Simulation summary

formula; symmetry; method; result
KNa(O2)2; P2/c; r2SCAN shifted to the HSE06 gap; "RI at 589 nm (55° from the c axis) 1.57; refractive index at 589 nm for light polarized along b 1.62; RI at 589 nm (vibration direction 28° from a) 1.80"
Li3La2NpSe6; C2/m; r2SCAN+rVV10 shifted to the HSE06 gap; "RI at 589 nm (vibration direction 25° from a) 2.98; refractive index n at 25° from [010] (λ = 589 nm) 3.01"
C12H8AgN3O5; P-1; r2SCAN+rVV10 shifted to the HSE06 gap; real refractive index (589 nm) 2.06
K4NaCu3F12; Im-3m; r2SCAN shifted to the HSE06 gap; real refractive index (589 nm) 1.06